Simulation summary

Q: What does revPBE give for WVN2 [P3m1, #156] ([1-100]–[11-20] shear strain: +3.6%)?
A: The computed VBM–CBM gap is 0.0 eV.